Computed values

monoclinic LaSeO₃Cl (P2₁/m) | SevenNet-l3i5+D3(BJ) (machine-learned potential) | E_f -2.07 eV per atom
LaAuS2 (Pnnm) | hybrid DFT (HSE06) | calculated smallest direct gap 2.461 eV
tetragonal BiCaBaF (P4/nmm) | BEEF-vdW (remark: doubtful) | reciprocal of the direction-averaged inverse hole effective mass 0.924 m_0
BaMgLa2O5 (Immm) | MACE-MPA-0 (machine-learned potential) | wavenumber of the lowest-lying optical phonon at the Brillouin zone centre (negative if imaginary) -36.41 1/cm
GaAlSb2 (P21/m) | DFT (PBEsol) | atomic volume 29.3 A^3/atom
WPtS2Se2 (C2/m) | DFT-LDA | atomic volume 19.1 A^3/atom
rhombohedral KHI₂ (R-3m) | r²SCAN+D3(BJ) | ε_s 8.8
rhombohedral magnesium bromide (R-3m) | HSE06+D3 | calculated smallest direct gap 5.705 eV; vs observed: MgBr2 (P-3m1): band gap = 8.2 eV
triclinic Ga₄Se₂TeS₃ (P1) | PET-OMat-S (machine-learned potential) | B_0 25 GPa
tetragonal Ni₂PtZnN (P4/mmm) | PBEsol+DMFT | long-time d-shell moment in the paramagnet (maximum over sites) 0.143 Bohr magnetons | largest unscreened (instantaneous) d-shell local moment 1.058 Bohr magnetons | m*/m_band 1.390
monoclinic Ag₂GeS₃ (Cc), under biaxial strain of -1% in the (010) plane | PET-OMAD-S (machine-learned potential) | E_strained − E_unstrained 1.197 meV per atom | mean in-plane stress σ_∥ (positive = tensile) -0.871 GPa
tetragonal Pd₅SiP (P4/mmm), fixed Ni₅SiP cell | HSE12 | N(E) within ~0.2 eV of E_F 0.229 states/eV per atom